{"compound": "amorphous InGaZnO4", "system": "O atom (bonded to 1 In, 1 Ga and 1 Zn; 3.41 Å from the defect) at an O vacancy (charge 0; the missing O was bonded to 1 In, 2 Ga and 1 Zn; nearest metals In at 1.6 Å, Zn at 2.0 Å, Ga at 2.3 Å, Ga at 2.5 Å and Ga at 2.8 Å)", "method": "r2SCAN", "remark": "not checked against measurements; a learned potential made the glass; with the core hole its sign may differ", "initial-state O 1s core-level binding energy shift relative to the O average in the defect-free film [eV]": -0.27, "initial-state O 1s core-level binding energy shift relative to the same atom in the defect-free structure [eV]": -0.15}